Calculations on monoclinic BaSi₄O₉ in C2/m, monoclinic with DFT (r2SCAN) yield a hole self-trapping energy of 1.20 eV, a depth of the hole polaron level of 2.71 eV and an energy level above the VBM of a hole self-trapped on O of 2.71 eV. With DFT (r2SCAN), we obtain for GaTaO4 in I41md a hole self-trapping energy of 0.49 eV and a depth of the hole polaron level of 1.86 eV.